Computed values

| crystal | space group | system | theory | remark | result |
|---|---|---|---|---|---|
| ordered Mg0.2Zn0.8O | I-4m2, No. 119 | -4.5% equibiaxial strain in (100) | PBE | - | average volume per atom 12 A^3/atom |
| YAlO3 | R-3c | - | r²SCAN | without LO-TO splitting | top zone-centre optical mode 780 cm-1 |
| PtCuAl3 | P3m1, No. 156 | +1% equibiaxial strain in (0001) | PET-OMAD-S (machine-learned potential) | - | lowest zone-center optical phonon frequency (negative if imaginary) 100.2 cm-1 |
| ordered HfW0.5Mo1.5N3 | P3m1, No. 156 | at 3 GPa | r²SCAN | - | average volume per atom 11 A^3/atom |
| ordered Ga0.5Al0.5As0.5P0.5 | Pmm2, No. 25 | at 3 GPa | GW (G₀W₀@PBE) | - | calculated band gap 1.8 eV |
| VSSe | P3m1, No. 156 | +0.8% equibiaxial strain in (0001) | LDA | doubtful | total magnetic moment per atom 0.0 μB per atom |
| Au2AgCu | Fm-3m | - | PET-OMat-S (machine-learned potential) | - | average volume per atom 17 A^3/atom |
| Sc5InN6 | P-3m1, No. 164 | - | WC | - | calculated band gap 0.3 eV |